Calculated properties

Formula & Symmetry & Case & Functional & Volume per atom [Å^3/atom] \\
\hline
monoclinic ordered Al$_{0.25}$In$_{0.125}$Ga$_{0.625}$As$_{0.875}$Sb$_{0.125}$ & Pm, no. 6 & +1% uniaxial strain along [001] & MACE-MPA-0 (machine-learned potential) & 25 \\